r2SCAN+U gives NiP4O11 (space group P21/c, #14) a magnetisation of 0.11 T.